Computed values

Crystal & Case & Theory & Remark & Result \\
\hline
non-crystalline InGaZnO$_4$ formed by cooling at 3 kelvin per picosecond & Ga atom (bonded to 4 O; 3.75 Å from the defect) at an O vacancy (charge +2; the missing O was bonded to 3 In; nearest metals In at 2.2 Å, In at 2.3 Å, In at 2.4 Å, Zn at 2.8 Å and Ga at 3.4 Å) & LAK on r2SCAN geometries & such values missed their lab check; a learned potential made the glass; includes a lasting rearrangement of the glass & ⁷¹Ga NMR quadrupolar coupling parameter C_Q 23.1 MHz \\
am-Ga$_2$O$_3$ & Ga atom (neighbours O at 1.94, 1.95, 1.95 and 2.05 Å; H at 1.62 Å; nearest metal Ga at 2.93 Å; 1.62 Å from the defect) at an O vacancy holding one H (charge -1; as H on metal; the missing O was bonded to 3 Ga; nearest metals Ga at 1.6 Å, Ga at 1.9 Å, Ga at 2.4 Å, Ga at 3.2 Å and Ga at 3.5 Å) & LAK on r2SCAN geometries & such values missed their lab check; a learned potential made the glass; metals trap two of the electrons, and in HSE06 such forms are almost never as stable as charge +1 & ⁷¹Ga NMR quadrupolar coupling parameter C_Q 16.8 MHz; quadrupolar asymmetry parameter η$_Q$ 0.60 \\
a-In–Ga–Zn–O with cation ratio In:Ga:Zn = 1:3:2 & Ga atom (bonded to 4 O at 1.80 to 1.93 Å), non-defective cell, melt-quench realization 2 & r2SCAN with semicore states & such values missed their lab check; a learned potential made the glass & ⁷¹Ga NMR quadrupolar coupling parameter C_Q 30.0 MHz \\
a-In–Ga–Zn–O with cation ratio In:Ga:Zn = 1:3:6 & Ga atom (bonded to 4 O; 3.63 Å from the defect) at an O vacancy holding two H (charge +2; as one H on metal and a hydroxyl; the missing O was bonded to 1 Ga and 3 Zn; nearest metals Ga at 1.8 Å, Zn at 2.1 Å, Zn at 2.3 Å, Zn at 2.8 Å and Zn at 3.3 Å) & LAK on r2SCAN geometries & such values missed their lab check; a learned potential made the glass; the structure isn't a minimum in HSE06 & ⁷¹Ga NMR quadrupolar coupling parameter C_Q 16.7 MHz \\